Simulation summary

We ran HSE06 on Ba2MnB6O12 (space group R-3) and found that its theoretical minimum direct energy gap is 5.31 eV and its theoretical band-gap energy (incl. SOC) is 5.06 eV.

When Sm5Tl4 (space group I4/mmm) is calculated with r²SCAN, the ρ_calc is 9.94 g/cm3, the energy relative to competing phases is 55 meV/atom and the DOS at the Fermi level is 0.53 per eV per atom.

When PtCu6 (10-10) (space group R-3m) is calculated with r²SCAN, the E_surf is 1.71 J/m2.

We ran r2SCAN+rVV10 on Sr2VN3 (space group C2/c) and found that its minimum energy separation to the next conduction band for states near the CBM is 0.06 eV, its smallest principal value of the conduction-band effective mass tensor is 0.41 m_e, its heaviest principal electron mass is 3.91 m_e, its magnitude of the exchange splitting of the conduction band edge is 0.00 eV, its energy separation to the next conduction band at the CBM is 0.24 eV and its smallest energy separation to the next band among states near the valence band maximum is 0.01 eV.

We ran r2SCAN+rVV10 on Y5Bi4Te (space group I4/m) and found that its ΔEf is -1.25 eV atom⁻¹.

We ran r²SCAN on Rh4Zn3Al (space group I4/mmm) and found that its ΔEf is -0.66 eV atom⁻¹.

When NiFeGaO4 (space group P4122) is calculated with r²SCAN, the shear modulus G is 81 GPa and the elastic modulus (E) is 214 GPa.

When ScRh2Tl (space group Fm-3m) is calculated with r²SCAN, the cell volume per atom is 16.8 Å³/atom.